First-principles data

Crystal; Case; Method; Minimum W–O interatomic distance in charge state +4 [Å]; Magnitude of the W displacement from its lattice site for defect charge +4 [Å]; Minimum W–O interatomic distance in charge state +3 [Å]; Magnitude of the W displacement from its lattice site for defect charge +3 [Å]; Minimum W–O interatomic distance in charge state +1 [Å]; Magnitude of the W displacement from its lattice site for defect charge +1 [Å]
MgAl2O4 spinel; tungsten at the magnesium position (WMg); DFT (r2SCAN); 1.78; 0.00; 1.85; 0.01; 1.92; 0.33